According to DFT (r2SCAN), Sr₃HfTi₂O₉ (P4/mmm, No. 123) (uniaxially strained by -1.2% along [001]) has an atomic volume of 12.6 A^3/atom.